First-principles data

decomposition of adsorbed RuO3(OH) to adsorbed RuO3 and adsorbed OH on Al/Ru-terminated RuAl(110) was studied in RPBE//rev-vdW-DF2 (remark: further bonds break past the saddle), where its transition-state energy relative to the adsorbed reactant equals 0.39 eV. The V(Si)–V(O) pair in ZrSiO4 in I4_1/amd (charge -3, spin 1/2, about Cs symmetry, nucleus: Zr with 7 O at 2.14 to 2.30 Å, with the most spin) was studied in DD-PBE0 on HSE06 geometries (remark: hardly checked against measurements for such a metal; the orbital term is left out, and may be large; the isotropic part lacks core polarization), where its b(⁹¹Zr) (axial hf coupling, A∥ = a + 2b) equals -20.3 MHz.